First-principles data

Crystal & System & Theory & Remark & ε(+2/0) − E_VBM, a-Si3N4 [eV] \\
\hline
dangling bond on a twofold-coordinated N atom (two Si neighbors) close to the SiO2/Si3N4 interface & 3.7 Å into the amorphous Si3N4 from interface 2 & HISS & one site in one model; the glass itself may hold the carrier; the defect moves or rebonds away from this site; the same calculation in HSE06 missed its lab check & 0.99 \\